Calculated properties

Within RPBE ΔSCF on r²SCAN+rVV10 geometries, an O atom (bonded to H and C, and to W of the surface) of intact adsorbed iPrOH on adsorbate-free W (110) facet (0.88 nm⁻² coverage) (remark: not checked against measurements) is found to have a core-level O 1s binding-energy shift (relative to O bonded to H and C in gaseous iPrOH, after adding the adsorbate-free surface's work function) of -0.30 eV.